We ran HSE06 on r2SCAN geometries on Ir_i in amorphous Si4O5N2 (Fermi level at mid-gap) (remark: not checked against measurements; a learned potential made the glass) and found that its equilibrium charge state is 0.00 e.

When the reaction O-Zr(NEtMe)3* + H → O-Zr(NEtMe)2(NMeCHMe)* + H2 (hydrogen abstraction by a radical; following O-H* + Zr(NEtMe)4 → O-Zr(NEtMe)3* + HNEtMe; the grafted Zr is bonded to one O and one OH of the surface) on α-cristobalite SiO2(101) with 4.9 single silanols per nm² (1.63 nm² cell) is calculated with r2SCAN+rVV10 (remark: the saddle may be that of another motion), the H–H separation in the transition state (bond formed in the reaction) is 2.06 Å and the saddle-point distance R(C···H) of the bond broken in the reaction is 1.11 Å.